| crystal | symmetry | system | functional | remark | result |
|---|---|---|---|---|---|
| Li2SnTe3 | Imm2 | - | PBEsol | - | average electron effective mass 0.25 mₑ |
| ZrVMoN3 | I4mm | - | r2SCAN | doubtful: a missing or small moment may come from starting with too little spin, or none | cell volume per atom 11 Å³/atom |
| MgAu5Zn2 | I4/mmm | - | PBEsol | - | C44 67.76 GPa; ν_H 0.393; longitudinal wave speed c_L in a polycrystal 3.533 km/s; transverse sound velocity v_t of the polycrystalline aggregate 1.484 km/s; Debye temperature (elastic) 197.8 K |
| ZnSnCl6 | R-3 | +3% equibiaxial strain in (0001) | PET-OMat-S (machine-learned potential) | - | strain energy E_s 4.489 meV/atom; mean in-plane normal stress in the tension-positive convention 0.915 GPa |
| Cu2MnHfS4 | Fmm2 | - | PBEsol | - | cell volume per atom 19 Å³/atom |
| PbGeGa2F10 | C2 | - | PBEsol | - | heat of formation -2.4 eV per atom |
| TaRuFeIn | F-43m | on the lattice of TaRuFeAl | r2SCAN | - | Hill shear modulus 157.3 GPa; aggregate Young's modulus Y (VRH) 409.6 GPa; C11 523.2 GPa; C12 253.8 GPa; C44 174.6 GPa; maximum atom-resolved spin moment 0.000 μ_B |
| BaAuZn2Si | I4mm | - | r2SCAN | - | C33 99.01 GPa; C44 43.93 GPa; ν_H 0.290; longitudinal wave speed c_L in a polycrystal 3.879 km/s; transverse sound velocity v_t of the polycrystalline aggregate 2.110 km/s; Debye temperature (elastic) 252.5 K |
| MgZnS2 | P-4m2 | -0.75% equibiaxial strain in (001) | vdW-DF3-opt2 | - | cell volume per atom 21 Å³/atom |
| Li2ZnTi3O8 | P2_13 | +1.6% biaxial strain parallel to (001), zero out-of-plane strain | r2SCAN | - | strain energy E_s 4.620 meV/atom; mean in-plane normal stress in the tension-positive convention 4.300 GPa |
| Cd2Hg2Zn4SeS7 | Pm | +4.5% [010]/[001] shear strain | HSE06 | - | computed E_g^dir 1.718 eV |
| Sc3Ti3FeBiSb | P-62m | - | PBEsol | - | computed band-gap energy 0.0 eV |